DFT results

r2SCAN predicts that barium silver gallium silicide (BaAgGa2Si) (Imm2, No. 44) has a CIELAB lightness of 79, a CIE 1976 a* coordinate of -3, a CIELAB b* of -1 and a chroma (C*ab) of 4.